DFT results

Compound, Space group, System, Theory, Result
ordered Si0.625Ge0.375, "P-43m, No. 215", [110] axis strained uniaxially by -2.25%, PBEsol, volume per atom 20.8 Å³/atom
Pb2ZrNbO6, "P4/mmm, No. 123", pressurized to 8 GPa, PBEsol, electronic density of states near the Fermi level (within about 0.2 eV) 0.414 states/eV per atom